Calculated properties

We ran PBEsol on cubic CoGePt [F$\bar{4}$3m, no. 216] and found that its heat of formation is -0.19 eV/atom.
When AlB2-type titanium diboride ((11$\bar{2}$0) biaxial strain, ε = -3%) is calculated with PBEsol, the frequency of the lowest Γ-point optical mode (negative values denote imaginary frequencies) is 543.5 cm-1.
When Sn7Ge2Si7 [P3m1] is calculated with PET-MAD-S 1.6 (machine-learned potential), the volume per atom is 26.6 A^3/atom.
When rhombohedral AlCd [R$\bar{3}$m, no. 166] is calculated with PBEsol, the DOS near E$_F$ (about ±0.2 eV) is 0.326 states/eV per atom.
We ran SCAN on HfVN2 [P4/mmm] (spins ferromagnetic) and found that its DOS near E$_F$ (about ±0.4 eV) is 0.365 states/eV per atom, its DOS spin polarization near E$_F$ is 46.74 % and its largest atomic spin magnetic moment is 1.869 Bohr magnetons.
When trigonal Al$_2$N$_3$Sc [P3m1, no. 156] is calculated with PBEsol, the a is 3.235 Å, the c is 15.42 Å, the crystal density is 3.349 g/cm3, the mean nearest-neighbor separation is 1.921 Å, the shortest center-to-vertex distance in the N coordination polyhedron is 1.884 Å and the distance from N to its farthest first-shell neighbor is 2.143 Å.
When InGa2ScN4 [P-42m] (+2% uniaxial strain along [100]) is calculated with PBEsol, the calculated VBM–CBM gap is 1.67 eV.
We ran PBE on monoclinic GeSi$_5$W$_3$ [Cm, no. 8] (+4.5% shear deformation between [001] and [010]) (remark: doubtful) and found that its DOS near E$_F$ (about ±0.2 eV) is 0.121 states/eV per atom.